Q: What does PET-OMAD-S (machine-learned potential) give for the point defect Ga(Sn) (site 2 of 3) in Sn4IrNi3La2 [C222, #21] (sublattice concentration 1/12)?
A: The substitution energy is 0.06 eV.

Task: estimate the HSE03 result for TcCoCl6 [P-31m, #162].
Answer: theoretical widest gap near the Fermi level 2.305 eV, theoretical gap between filled and empty levels 2.305 eV and largest spin moment on one atom 2.621 μB